First-principles data

With DFT-PBEsol, we obtain for a Ge-for-Al substitution (next to 6 Al and 6 Ti) in Ti₂W₂AlC₃ (space group P3m1) (dopant: Ge, 25%) a DOS within ~0.4 eV of E_F of 0.323 states/eV per atom.
Calculations on a Zn-for-As substitution in Au₃AsS₃ (space group R3c) (sublattice concentration 1/4) with DFT-PBEsol yield an energy of substitution of 0.42 eV.
With DFT-PBE, we obtain for the (001) surface of In2B (space group Pnnm) (9.5 Å film) a specific surface energy of 0.70 J/m^2.
With DFT-PBEsol, we obtain for the (110) surface of CuSn4 (space group Ccce) (8.5 Å film) (remark: doubtful: it includes the strain energy of another functional's geometry) a specific surface energy of 0.61 J/m^2.
With DFT (r2SCAN), we obtain for a F-for-O substitution in zincite (zinc oxide) (sublattice concentration 1/18) an energy of substitution of 0.21 eV.
Calculations on a neutral In-on-P antisite in AlIn3P4 (space group P-43m) (32-atom cell, from the pure elements) with DFT-PBE yield a defect formation enthalpy ΔH_f of 3.05 eV.
With DFT (LDA), we obtain for TiIn₃O₆ (space group R3) a magnetization M of 0.00 Bohr magnetons per atom.
Experiment gives bulk NiF2 (P42/mnm) a band gap of 9.0 eV. Calculations on the (001) surface of rutile NiF2 (space group P42/mnm) (7.7 Å film) with DFT-PBEsol (remark: doubtful) yield a calculated energy band gap of 0.00 eV.
Calculations on Al₇InN₄P₄ (space group Cm) with DFT-PBE yield an effective mass of electrons of 0.22 m₀.
Calculations on an Al-for-Ga substitution in LaPt₃Ga₂ (space group P6/mmm) (dopant: Al, 8.33%) with DFT (r2SCAN) (remark: doubtful) yield a DOS within ~0.4 eV of E_F of 0.364 states/eV per atom.
Calculations on a neutral Se vacancy (site 1 of 4) in NbW₃Se₈ (space group Pmm2) (periodic cell with 24 atoms) with r2SCAN+rVV10 yield a DOS within ~0.4 eV of E_F of 0.335 states/eV per atom.
Calculations on a sheet of SnPtS2Se2 (space group Pm) (2 layers) with r2SCAN+rVV10 (remark: doubtful) yield an E_vac − E_CBM of 4.61 eV.
Calculations on an Au-for-Pt substitution (site 2 of 2) in PtPdGeSi (space group Pm) (sublattice concentration 1/8) with DFT-PBEsol yield a DOS within ~0.4 eV of E_F of 0.289 states/eV per atom.
Calculations on MgZnSn₂O₆ (space group R3) with DFT-PBE yield a c33 of 206.0 GPa, a c44 of 42.70 GPa, a Poisson's ratio ν_H in the Hill approximation of 0.320, a polycrystalline longitudinal elastic wave velocity v_l of 6.064 km s⁻¹, an aggregate shear-wave velocity V_S of 3.121 km s⁻¹ and a Debye temperature from elastic constants of 456.8 K.
Calculations on a sheet of rhombohedral Bi2Se3 (space group R-3m) (2 layers) with DFT (LDA) yield an E_vac − E_CBM of 5.42 eV.
With HSE06@PBE, we obtain for the (110) face of ZrSnS₄ (space group Imma) (5.1 Å thin film) an ionization potential of 6.62 eV.